First-principles data

LAK predicts that Si_Hf in the TiN(111)/m-HfO2(001)/TiN(111) stack (2.4 Å from the electrode's outer plane at interface 1, at a site bonded to 6 O, 6.3×10¹³ per cm²) (remark: one site in one model; the defect moves or rebonds away from this site; not checked against measurements) has a defect formation energy at the Fermi level of the electrode, relative to Si and hcp Hf of 3.24 eV.

r²SCAN predicts that Nb_Hf in the Mo(110)/m-HfO2(010)/Mo(110) stack (2.4 Å from the electrode's outer plane at interface 1, at a site bonded to 1 Mo + 5 O, 9.4×10¹³ per cm²) (remark: one site in one model; includes another atom's leaving its site; not checked against measurements) has a formation energy at the electrode's Fermi level (against bcc Nb and hcp Hf) of 2.30 eV.